Simulation summary

vapor-phase conversion of SiCl(CH₃)₃ and GeH₃ into Si(CH₃)₃ and GeH₃Cl by an abstraction mechanism; ωB97X-D3(BJ); Ge-Cl distance (new bond in the second product): 2.15 Å; Ge-Cl Mayer bond order (new bond in the second product): 1.01; Hirshfeld charge on the Ge in the second product: 0.33 e